PBEsol predicts that NaLa₂TaS₆ in R3 has a volume of 24 Å³/atom.

HISS predicts that FeCoNi2 in P4/mmm (-2% biaxial strain in the (001) plane) (remark: doubtful: it relaxed to a cell whose proportions differ from the given one's by over 8%) has a volume of 11 Å³/atom.